formula  symmetry  theory  calculated largest energy gap near the Fermi level [eV]  calculated energy gap between occupied and unoccupied states [eV]
monoclinic SnZnKCs  P2₁/m, no. 11  vdW-DF-cx  0.225  0.225
monoclinic InAt₃  C2/m, no. 12  EV93  1.222  1.222